First-principles data

Q: What does hybrid DFT (HSE06) give for an O vacancy near the SiO₂/4H-SiC(11̄00) interface (3.2 Å deep in the a-SiO₂ layer measured from interface 2, bonded to 2 Si) (remark: one site in one model; a metastable level; not converged with the cell's size; this method missed its lab check; includes rebonding)?
A: The vertical level above valence band of 4H-SiC (charge +2 to +1) is 3.20 eV, the relaxation energy after the vertical transition (charge +2 to +1) is 2.48 eV and the mass-weighted displacement ΔQ between the charge states (+2/+1) is 5.2 amu^½ Å.